Computed values

[HSE06 ΔSCF on r2SCAN+rVV10 geometries] OH-terminated m-HfO2(001) (7.6 bridging OH nm⁻²), surface Hf atom (bonded to 6 O, and to F of the adsorbate; 1.0 Å below the adsorbate-free surface's top heavy atom) beside reacted ClF3 (split into ClF2 (on Hf and O) and F (on Hf)), surface coverage 0.95 nm⁻² (remark: its lab check passed, but had no case like this; other products may be lower; less sure for a transition metal in a compound): core-level Hf 4f7/2 binding-energy shift (relative to the substrate's own line) = -0.15 eV